| Formula | Symmetry | Method | hot-electron inelastic scattering length at 5 eV by G0W0 starting from PBEsol [nm] | Hole lifetime at 2 eV (G0W0 on PBEsol) [fs] | Hole inelastic mean free path at 2 eV (G0W0 on top of PBEsol) [nm] |
|---|---|---|---|---|---|
| NaMnSe<sub>2</sub> | R-3m, no. 166 | G0W0 from PBEsol | 1.2 | 2.8 | 0.8 |